Simulation summary

At the r²SCAN level, a neutral vacancy on the carbon sublattice (VC) (site 5 of 7) in Hf$_3$Nb$_3$TiC$_7$ (hafnium niobium titanium carbide) (space group Cm, #8) (supercell size: 42 atoms, reference: pure elements) shows a defect formation energy of 0.51 eV. According to r²SCAN, a neutral vacancy on the lanthanum sublattice (VLa) in La$_2$Ni$_2$Sn intermetallic (space group P4/mbm, #127) (supercell size: 30 atoms, reference: pure elements) has a defect formation energy of 3.45 eV. According to HSE06, neutral tungsten on the palladium site (WPd) (site 4 of 5) in WMnPd$_{14}$ intermetallic (space group P4/mmm, #123) (supercell size: 32 atoms, reference: pure elements) (remark: doubtful: it includes the strain energy of another functional's geometry) has a defect formation energy of 0.58 eV. At the rMS-RPBEl level, a neutral vacancy on the zirconium sublattice (VZr) in Sc$_2$ZrAlC (scandium zirconium aluminum carbide) (space group P4/mmm, #123) (supercell size: 30 atoms, reference: pure elements) (remark: doubtful: it includes the strain energy of another functional's geometry) shows a defect formation energy of 3.24 eV. According to MS-PBEl, a neutral La vacancy in Ca2LaN2 (space group R-3m) (35-atom cell, from the pure elements) (remark: doubtful: it includes the strain energy of another functional's geometry) has a defect formation energy of 4.98 eV. According to MS-PBEl, a neutral vacancy on the chromium sublattice (VCr) in Cr$_2$Co intermetallic (space group I4/mmm, #139) (Co-rich environment, 27 atoms per supercell) (remark: doubtful: it includes the strain energy of another functional's geometry) has a defect formation energy of 2.99 eV. According to r²SCAN+D3(BJ)-ATM, a neutral vacancy on the aluminum sublattice (VAl) (site 1 of 3) in Ru$_6$Al$_5$P (ruthenium aluminum phosphide) (space group Immm, #71) (supercell size: 24 atoms, reference: pure elements) has a defect formation energy of 3.76 eV. At the PBEsol level, a neutral vacancy on the molybdenum sublattice (VMo) (site 2 of 3) in Nb$_6$Mo$_5$Co intermetallic (space group C2/m, #12) (supercell size: 24 atoms, reference: pure elements) shows a defect formation energy of 2.96 eV. At the PBEsol level, a neutral vacancy on the gold sublattice (VAu) (site 2 of 4) in Ca$_3$Au$_8$Si$_3$ (calcium gold silicide) (space group P$\bar{1}$, #2) (supercell size: 28 atoms, reference: pure elements) shows a defect formation energy of 1.24 eV. At the r²SCAN level, neutral interstitial indium ($\mathrm{In_{i}}$) in Cu$_4$In$_3$GaO$_8$ (copper indium gallium oxide) (space group P2/m, #10) (supercell size: 32 atoms, reference: pure elements) shows a defect formation energy of 3.06 eV. According to PET-MAD-S 1.6 (machine-learned potential), a neutral Ge-on-Si antisite (next to 3 C and 1 Ge) in Si3C2Ge (space group C222) (24-atom cell, from the pure elements) has a defect formation energy of 0.85 eV. At the HSE06 level, a neutral vacancy on the copper sublattice (VCu) in CuAl$_7$ intermetallic (space group P1, #1) (Cu-rich environment, 32 atoms per supercell) (remark: doubtful: it includes the strain energy of another functional's geometry) shows a defect formation energy of 0.90 eV. At the HSE06 level, a neutral vacancy on the oxygen sublattice (VO) (4-fold site) in BaMnS$_2$O$_8$ (space group R$\bar{3}$, #148) (supercell size: 36 atoms, reference: pure elements) shows a defect formation energy of 3.11 eV. At the r²SCAN level, a neutral S-on-Si antisite in BaAg2SiSTe3 (space group P1) (32-atom cell, from the pure elements) (remark: doubtful: it includes the strain energy of another functional's geometry) shows a defect formation energy of 2.53 eV. According to HSE06, a neutral Te interstitial in K2Cd2STe2 (space group C2/m) (28-atom cell, from the pure elements) has a defect formation energy of 0.95 eV. According to r²SCAN, a neutral vacancy on the arsenic sublattice (VAs) (site 3 of 3) in GaAl$_4$P$_2$As$_3$ (space group R3m, #160) (supercell size: 70 atoms, reference: pure elements) (remark: doubtful) has a defect formation energy of 3.98 eV. According to TM, a neutral vacancy on the silver sublattice (VAg) in Mg$_4$RhPd$_2$Ag intermetallic (space group R$\bar{3}$m, #166) (supercell size: 32 atoms, reference: pure elements) has a defect formation energy of 0.69 eV. At the PET-OMat-S (machine-learned potential) level, a neutral Si vacancy (5-fold site) in YIr2Si2 (space group P4/nmm) (30-atom cell, from the pure elements) shows a defect formation energy of 3.65 eV. At the PET-MAD-S 1.6 (machine-learned potential) level, a neutral vacancy on the copper sublattice (VCu) (site 1 of 3) in Sr$_2$Cu$_4$GaSn$_3$ intermetallic (space group P$\bar{4}$m2, #115) (supercell size: 30 atoms, reference: pure elements) shows a defect formation energy of 0.45 eV. At the PET-OMat-S (machine-learned potential) level, a neutral vacancy on the copper sublattice (VCu) (site 2 of 2) in Cu$_3$AlS$_4$ (copper aluminum sulfide) (space group I$\bar{4}$2m, #121) (supercell size: 40 atoms, reference: pure elements) shows a defect formation energy of 1.65 eV. According to HSE06, neutral interstitial sodium ($\mathrm{Na_{i}}$) in O3-type NaTiS$_2$ (supercell size: 28 atoms, reference: pure elements) (remark: doubtful: it includes the strain energy of another functional's geometry) has a defect formation energy of 1.59 eV. According to r²SCAN+SOC, a neutral vacancy on the tungsten sublattice (VW) in WInO$_4$ (tungsten indium oxide) (space group Cmmm, #65) (supercell size: 24 atoms, reference: pure elements) has a defect formation energy of 6.44 eV. According to r²SCAN+D3(BJ), a neutral vacancy on the cadmium sublattice (VCd) in Cd$_3$Sn$_3$WO$_{12}$ (cadmium tin tungsten oxide) (space group R3, #146) (supercell size: 38 atoms, reference: pure elements) has a defect formation energy of 5.80 eV. According to r²SCAN, a neutral Pd vacancy (next to 6 Au, 3 In and 3 Pd) in Pd4Au3In2 (space group C2/m) (36-atom cell, from the pure elements) has a defect formation energy of 0.99 eV.